PdFeCo6 (Cmmm) was studied in DFT (r2SCAN), where its density of states within about 0.2 eV of the Fermi level equals 0.755 states/eV per atom, its spin polarisation near the Fermi level equals -66.94 %, its shear modulus (Hill average) equals 69.11 GPa, its Young's modulus (Hill average) equals 185.8 GPa, its largest spin moment on one atom equals 3.076 μB and its Poisson's ratio (Hill average) equals 0.344. CdSb₂ (#164) was studied in hybrid DFT (HSE06) (remark: doubtful), where its mean Fermi velocity equals 9.319 10⁵ m/s. Within hybrid DFT (HSE06), K₂HgSnS₄ (#5) (remark: doubtful: it relaxed to a cell whose proportions differ from the given one's by over 8%) is found to have a volume of 29.2 Å³ per atom. Within DFT (PBEsol), Mg₄Zn₃O₇ (#166) ((0001) plane strained biaxially by -3%) is found to have a hole mass (harmonic mean over directions) of 1.149 m_e, an energy relative to the unstrained cell of 21.07 meV/atom and a mean in-plane stress, positive in tension of -12.14 GPa. Gd₂CuO₄ (#139) (at 4 GPa) was studied in hybrid DFT (HSE06) (remark: doubtful: a missing or small moment may come from starting with too little spin, or none), where its magnetic moment equals 1.99 μB per atom. Within DFT (r2SCAN), NbRu4Al3 (Cmmm) (+1.6% biaxial strain in the (100) plane, other dimensions held) is found to have a density of states within about 0.2 eV of the Fermi level of 0.439 states/eV per atom, an energy relative to the unstrained cell of 11.61 meV/atom and a mean in-plane stress, positive in tension of 8.050 GPa. Ti4NiRh (P4/mmm) (-1% biaxial strain in the (001) plane) was studied in PET-OMAD-S (machine-learned potential), where its energy relative to the unstrained cell equals 1.803 meV/atom and its mean in-plane stress, positive in tension equals -1.939 GPa. BiScOS₂ (#129) was studied in vdW-DF-cx, where its lowest optical phonon at the zone centre (negative if imaginary) equals 23.75 cm⁻¹. TaMoC₂ (#187) was studied in v2-sregTM, where its density of states within about 0.2 eV of the Fermi level equals 0.517 states/eV per atom and its mean Fermi velocity equals 3.575 10⁵ m/s. Co2Fe3Ni2 (R3m) (on the lattice of Co2Pd3Ni2) was studied in DFT (r2SCAN), where its magnetic moment equals 2.01 μB per atom. Within AK13, CrGaB₂O₆ (#148) (remark: doubtful) is found to have a hole mass (harmonic mean over directions) of 3.359 m_e. Within DFT (r2SCAN), GeHgS₂ (#156) is found to have a volume of 23.8 Å³ per atom. Pd2Pb (P63/mmc) (-1% biaxial strain in the (0001) plane) was studied in DFT (r2SCAN), where its volume equals 17.8 Å³ per atom. Within hybrid DFT (HSE06), RbCrSe2 (R-3m) (spins up-up-down-down) is found to have a largest spin moment on one atom of 3.102 μB. cubic BaTiO₃ (applied [001]–[110] shear of +4.5%) was studied in LDA+SOC, where its calculated band gap equals 1.59 eV. Measurements on unstrained BaTiO3 (Pm-3m) find a band gap of 3.41 eV (thermal gap from high-temperature equilibrium conductivity (above 600 C), conductivity minimum vs PO2). Within SevenNet-l3i5 (machine-learned potential), Sr₃PbCu₂O₆ (#1) (atomic ordering with C2 symmetry) is found to have a volume of 15.0 Å³ per atom.